Calculated properties

Br1 I1 Ni1, two-dimensional crystal, +1% biaxial strain in its plane
functional: HSEsol
magnetic moment per atom: 0.67 Bohr magnetons per atom

cubic Fe3 Mn1 N1 (Pm$\bar{3}$m, No. 221), -3% uniaxial strain along [110], other dimensions held
functional: revPBE
magnetic moment per atom: 1.69 Bohr magnetons per atom

CaCu5-type lanthanum pentanickel, +1.6% biaxial strain in the (0001) plane
functional: PBE
magnetic moment per atom: 0.21 Bohr magnetons per atom

CoAgAl2 (P4/mmm)
functional: PBE
magnetic moment per atom: 0.13 Bohr magnetons per atom

orthorhombic C4 Fe1 Sc3 (Immm, No. 71)
functional: optB86b-vdW
magnetic moment per atom: 0.05 Bohr magnetons per atom

trigonal S2 Se2 V1 W1 (P3m1, No. 156), on the lattice of TaWS2Se2
functional: LDA
magnetic moment per atom: 0.07 Bohr magnetons per atom

orthorhombic Nb2 O8 Ta1 V1 (Cmm2, No. 35), -1% biaxial strain in the (001) plane
functional: PBEsol
magnetic moment per atom: 0.27 Bohr magnetons per atom

tetragonal Co1 Mg1 O4 Pb2 (P4/mmm, No. 123)
functional: PBEsol
magnetic moment per atom: 0.07 Bohr magnetons per atom

tetragonal Br4 Mn1 Ni1 (P4/nbm, No. 125)
functional: optB86b-vdW
magnetic moment per atom: 0.50 Bohr magnetons per atom

rhombohedral Co3 Ru1 (R$\bar{3}$m, No. 166), -2% biaxial strain in the (0001) plane
functional: PBEsol
magnetic moment per atom: 1.00 Bohr magnetons per atom

hexagonal Ga1 Ru3 (P6$_{3}$/mmc, No. 194)
functional: LAK
magnetic moment per atom: 0.71 Bohr magnetons per atom

tetragonal Ba$_{2}$FeNbO$_{6}$ (barium ferroniobate) (P4/mmm, No. 123), started as P4/mmm
functional: PBEsol
remark: not the ground state
magnetic moment per atom: 0.38 Bohr magnetons per atom

MnFePtNi (Pmm2), -0.5% biaxial strain in the (001) plane
functional: PBE
magnetic moment per atom: 0.00 Bohr magnetons per atom

orthorhombic Co1 Ni1 Pt2 (Cmmm, No. 65), +1% biaxial strain in the (010) plane
functional: vdW-DF-cx
magnetic moment per atom: 0.81 Bohr magnetons per atom

cubic Co4 Ti1 W1 (F$\bar{4}$3m, No. 216)
functional: MS2
magnetic moment per atom: 0.96 Bohr magnetons per atom

hexagonal Cr1 N2 Zr1 (P$\bar{6}$m2, No. 187)
functional: HSE06
magnetic moment per atom: 0.54 Bohr magnetons per atom

La3TiAl2O9 (P4/mmm)
functional: AM05+U
magnetic moment per atom: 0.06 Bohr magnetons per atom

triclinic Co1 Cr1 O4 Pt2 (P$\bar{1}$, No. 2), +2.4% biaxial strain in the (010) plane, other dimensions held
functional: PBEsol
magnetic moment per atom: 0.00 Bohr magnetons per atom

cubic La2 Mn1 O6 Ti1 (Fm$\bar{3}$m, No. 225)
functional: WC
magnetic moment per atom: 0.10 Bohr magnetons per atom

orthorhombic Co1 W5 (Cmmm, No. 65), at 5 GPa
functional: PBEsol
magnetic moment per atom: 0.26 Bohr magnetons per atom

Fe2Co3PtNi2 (Pmmm), -3% biaxial strain in the (001) plane
functional: AM05
magnetic moment per atom: 1.45 Bohr magnetons per atom

AgLiMnS2 (I-4m2)
functional: PBEsol
remark: not the ground state
magnetic moment per atom: 0.93 Bohr magnetons per atom

hexagonal As1 Fe6 Ga1 (P$\bar{6}$m2, No. 187), spins alternating (0001) planes
functional: SCAN
magnetic moment per atom: 0.07 Bohr magnetons per atom

monoclinic Fe3 Mn2 (C2/m, No. 12)
functional: PBEsol
magnetic moment per atom: 1.62 Bohr magnetons per atom

tetragonal Al1 Fe1 La2 O6 (P4/mmm, No. 123)
functional: PBEsol
magnetic moment per atom: 0.25 Bohr magnetons per atom

hexagonal As7 Gd5 Ni6 Pd3 (P$\bar{6}$, No. 174)
functional: PBE+U
magnetic moment per atom: 1.68 Bohr magnetons per atom

RbCoNiF6 (Imma)
functional: PBE+U
magnetic moment per atom: 0.22 Bohr magnetons per atom

K2NiF4-type Sr$_{2}$MnO$_{4}$, -0.8% biaxial strain in the (001) plane
functional: PBE
magnetic moment per atom: 0.00 Bohr magnetons per atom

triclinic Cu2 Mn1 O9 S3 (P$\bar{1}$, No. 2)
functional: PBE+U
magnetic moment per atom: 0.27 Bohr magnetons per atom

Na$_{2}$MgCrF$_{7}$ weberite
functional: PBE+U
magnetic moment per atom: 0.27 Bohr magnetons per atom

trigonal Cl1 Co2 N1 (P3m1, No. 156)
functional: PBEsol
magnetic moment per atom: 0.32 Bohr magnetons per atom

BaFe2P2O8 (P-1), +0.8% uniaxial strain along [010]
functional: r²SCAN
magnetic moment per atom: 0.62 Bohr magnetons per atom